First-principles data

| compound | case | theory | remark | plane-resolved DOS at E = EF in cation plane no. 1 [per eV per cation] | plane-resolved DOS at E = EF in cation plane no. 2 [per eV per cation] | plane-resolved DOS at E = EF in cation plane no. 3 [per eV per cation] | plane-resolved DOS at E = EF in cation plane no. 4 [per eV per cation] | plane-resolved DOS at E = EF in cation plane no. 5 [per eV per cation] | plane-resolved DOS at E = EF in cation plane no. 6 [per eV per cation] |
|---|---|---|---|---|---|---|---|---|---|
| w-Al0.67Sc0.33N(0001) capacitor (Mo(110) electrodes, shorted, V = 0) | 8 cation planes thick, ordered alloy with zigzag chains of the rarer cation, bcc Mo strained to fit the film, abrupt single-domain model, polarized from bottom to top, with one N vacancy in the outermost layer at the bottom interface, one per 83 Å², neutral cell, planes counted from the interface that the polarization points away from | r²SCAN+rVV10 | not checked against measurements | 0.050 | 0.0052 | 0.00068 | 0.00011 | 0.00028 | 0.0014 |
| polar Pca2_1 Hf0.5Zr0.5O2(001) slab between the Ti faces of two TiN(111) electrodes shorted together | 8 cation planes thick, ordered alloy, rock-salt TiN strained to fit the film, abrupt single-domain model, polarization counted from cubic fluorite, with V in place of all the outermost cations and 1/2 O added for each outermost cation at its top interface, polarized away from the top interface, planes counted from the interface that the polarization points away from | r²SCAN+rVV10 | not checked against measurements; some inner layers became distorted | 2.0 | 0.052 | 0.0026 | 0.00018 | 0.00029 | 0.0055 |
| (111)-oriented polar orthorhombic Hf0.5Zr0.5O2 (space group Pca2_1) between short-circuited (0001)-oriented ruthenium electrodes | 6 cation planes thick, ordered alloy, hcp Ru strained to fit the film, single domain, polarization counted from cubic fluorite, with Ga in place of all the outermost cations and 1/2 O removed for each outermost cation at its top interface, polarized away from the top interface, planes counted from the interface that the polarization points away from | r²SCAN+rVV10 | not checked against measurements | 0.049 | 0.0042 | 0.00020 | 0.00032 | 0.0056 | 0.12 |
| a shorted capacitor of tetragonal (P4mm) BaTiO3 (001) between Pt(001) electrodes | 17 cation planes thick, ending in TiO2, fcc Pt strained to fit the film, abrupt single-domain model, with Nb in place of all the outermost cations at its top interface, polarized toward the top interface, planes counted from the interface that the polarization points away from | r²SCAN+rVV10 | not checked against measurements | 0.10 | 0.0071 | 0.0056 | 0.00015 | 0.00023 | 3.5e-06 |
| polar o-phase (Pca21) Hf0.5Zr0.5O2 (111) layer between two grounded Rh (111) contacts | 6 cation planes thick, ordered alloy, fcc Rh strained to fit the film, abrupt single-domain model, polarization counted from cubic fluorite, with 1/2 O removed for each outermost cation at its top interface, polarized away from the top interface, planes counted from the interface that the polarization points away from | r²SCAN+rVV10 | not checked against measurements | 0.094 | 0.0047 | 0.00025 | 0.00026 | 0.0045 | 0.083 |
| (0001) slab of GaN in the wurtzite structure between the LaO faces of shorted LaNiO3(001) electrodes | 8 cation planes thick, cubic perovskite LaNiO3 strained to fit the film, single domain, planes counted from the interface that the polarization points away from | r²SCAN+rVV10 | not checked against measurements; an electrode reconstructed; an interface reacted | 0.044 | 0.0028 | 0.00047 | 0.00027 | 0.00096 | 0.0044 |